{"formula": "TiN(001)/m-ZrO2(010)/TiN(001) stack with 5.5 extra O atoms per nm²", "case": "Al on Zr's site (3.4 Å into the monoclinic ZrO2(010) from the electrode's outer plane; nearest its centre are Al at 0.0 Å, O at 1.7 Å and O at 1.8 Å) in a stack", "xc": "PBEsol on r²SCAN geometries", "remark": "atoms' shifts narrowly missed their lab check; one small model of the interface; includes a wider rearrangement of the stack; atoms move off their sites", "defect-induced ΔE_B(O 1s) (initial state, one atom 3.4 Å from the defect center, 3rd highest of 3 distinct values there) [eV]": -0.32, "defect-induced O 1s BE shift without final-state effects (one atom 3.4 Å from the defect center, 2nd highest signed value of the 3 site types there) [eV]": -0.06, "defect-induced O 1s XPS binding energy shift in the initial-state approximation for the one atom of the highest-valued of 3 types located 3.4 Å from the center of the defect [eV]": 0.00, "defect-induced initial-state ΔE_B(Ti 2p) for one atom at a distance of 3.5 Å from the defect center [eV]": 0.05}
{"formula": "(110)Si/SiO2 structure (model no. 2)", "case": "O dangling bond (backed by one Si) (charge -1; 3.6 Å into the amorphous SiO2 from the interface; nearest its centre are O at 0.0 Å, Si at 1.5 Å and O at 2.7 Å) in a stack", "xc": "PBEsol on HSE06 geometries", "remark": "atoms' shifts narrowly missed their lab check; one small model of the interface", "defect-induced initial-state ΔE_B(O 1s) for one atom at a distance of 3.5 Å from the defect center [eV]": -0.63, "defect-induced initial-state ΔE_B(Si 2p) for one atom at a distance of 3.9 Å from the defect center [eV]": -0.60, "initial-state O 1s core-level shift (CLS) in binding energy due to the defect for a single atom at 4.0 Å from its centre (lower in value of 2 inequivalent sites there) [eV]": -0.53, "initial-state O 1s core-electron binding energy shift (ΔCEBE) induced by the defect on one atom lying 4.0 Å from its centre, the higher in value of 2 classes at that radius [eV]": -0.46, "defect-induced initial-state ΔE_B(Si 2p) for one atom at a distance of 4.1 Å from the defect center [eV]": -0.73}